Calculated properties

r2SCAN ΔSCF on r2SCAN+rVV10 geometries predicts that a surface Zn atom (bonded to 3 O, and to Cl of the adsorbate; 2.7 Å below the adsorbate-free surface's top heavy atom) beside intact adsorbed BCl3 on clean surface of InGaZnO4 in the amorphous phase (coverage 0.86 per nm²) (remark: its lab check passed, but had no case like this; one small patch, and a learned potential made the glass; partly dissociated, with a bond stretched by over 18%; its calibration, in a metal, may not carry over; at best metastable, as a reacted form is lower) has an EB(Zn 2p3/2) (adsorbate-free surface E_vac = 0, calibrated to one experimental line) of 1027.39 eV.